First-principles data

- Ti2Sn3Se10 (space group P-1), tellurium-for-selenium substitution (site 2 of 5), substituted fraction x = 1/20: rVV10 density of states within about 0.4 eV of the Fermi energy 0.401 states/eV per atom
- Mg5Zn (space group P4/mmm): HSE density of states within about 0.4 eV of the Fermi energy 0.347 states/eV per atom
- La2PtAuZn4 (space group Amm2): HSE density of states within about 0.4 eV of the Fermi energy 0.470 states/eV per atom
- PtNi3Al4 (space group I4/mmm), neutral aluminum on the platinum site, 32-atom host supercell: r²SCAN density of states within about 0.4 eV of the Fermi energy 0.356 states/eV per atom